{"compound": "cubic boron monoarsenide", "space_group": "F-43m", "system": "magnesium dopant on a boron site (Mg(B))", "method": "HSE06", "r_min(Mg–As), charge state q = 0 [Å]": 2.32, "off-center distance of the Mg dopant, charge state 0 [Å]": 0.05, "r_min(Mg–As), charge state q = -1 [Å]": 2.30, "off-center distance of the Mg dopant, charge state -1 [Å]": 0.01}
{"compound": "CuAu-ordered GaAlAs2", "space_group": "P-4m2", "system": "interstitial Mg, an ordered alloy", "method": "DD-RSH-CAM", "r_min(Mg–As), charge state q = +2 [Å]": 2.52}
{"compound": "In3AlAs4", "space_group": "P-43m", "system": "Mg on Al's site, an ordered alloy", "method": "HSE06", "r_min(Mg–As), charge state q = -1 [Å]": 2.58, "off-center distance of the Mg dopant, charge state -1 [Å]": 0.01}